Computed values

compound; symmetry; theory; remark; result
CoN2Se2; C2/m; r2SCAN+rVV10; -; magnetization M 0.00 Bohr magnetons per atom
C6H8NNaO5; Ima2; r2SCAN+rVV10 shifted to the HSE06 gap; -; "static refractive index n(0) 1.80; ε_∞ 3.24; index of refraction at 589 nm 1.96; long-wavelength refractive-index anisotropy 0.696; optical birefringence at 589 nm 1.027; E_onset (direct absorption, α = 1/μm) 2.88 eV"
C6H24I2N4O2; P21/c; r2SCAN+rVV10; -; "N 2p electron count per atom (filled states) 3.8; centre of gravity of the occupied N 2p states with respect to the top of the valence band -6.49 eV; I 5p electron count per atom (filled states) 5.7; centre of gravity of the occupied I 5p states with respect to the top of the valence band -0.67 eV"
Cs2CaP2O6; R-3m; r²SCAN; -; energy separation ΔE to the next valence band 0.62 eV
CeTiF6; Immm; r2SCAN+U; -; "effective mass of electrons along the crystallographic b axis 4.2 m0; electron effective mass m_e* along the a direction 28 m0; m_e* along c 37 m0"
GdCu2ScO2Se2; P4mm; r²SCAN; -; average spin moment per Gd atom including induced moments 7 μB
Pd2RhSn; P4/mmm; r²SCAN; -; "width of the hyperbolic region 0.00 eV; mean ε2 over 800–2500 nm (interband only, no Drude term) 34"
K2SiTe3O12; R-3m; r²SCAN; -; "Si–O nearest-neighbor distance 1.78 Å; Te–O nearest-neighbor distance 1.86 Å; K–O nearest-neighbor distance 2.98 Å"
Rb3Cd2PdF9; P-3m1; r²SCAN; -; mean atomic volume 16.9 A^3/atom
NaW6CCl18; P1; r2SCAN+U+rVV10 shifted to the HSE06 gap; -; "calculated absorption edge offset above E_g 0.08 eV; E_onset (direct absorption, α = 10/μm) 1.92 eV; linear absorption coefficient (direct transitions, 589 nm) 6.0 per μm; maximum theoretical PV efficiency for a 0.5-micrometer-thick absorber (direct absorption only) 26.2 %"
Pd2GaAl8; C2/m; r²SCAN; -; "Pd 4d PDOS at E_F (states/eV/Pd atom) 0.10; Ga 4s PDOS at E_F (states/eV/Ga atom) 0.099; Ga 4p PDOS at E_F (states/eV/Ga atom) 0.21; Al 3p PDOS at E_F (states/eV/Al atom) 0.17"
RbAg3HfS4; P-43m; r2SCAN+rVV10; elastically unstable; "elastic stiffness C11 56.5 GPa; elastic stiffness C12 26.5 GPa; elastic stiffness C44 -2.4 GPa"
Rb2MnNp2S6; C2/m; r2SCAN+rVV10; -; "⟨V_Bader⟩(Rb) 28.3 Å3; ⟨V_Bader⟩(Mn) 12.4 Å3; ⟨V_Bader⟩(Np) 19.0 Å3; ⟨V_Bader⟩(S) 31.8 Å3"
Sr3LuFeO6; R-3c; r2SCAN+U; -; magnetization M 0.00 Bohr magnetons per atom
Al2AmCl8; P2/c; HSE; -; "calculated lowest direct bandgap 3.07 eV; calculated band gap including spin-orbit coupling 2.42 eV"
Sc3PtSn3; C2/m; r²SCAN; -; DOS at E_F 0.54 per eV per atom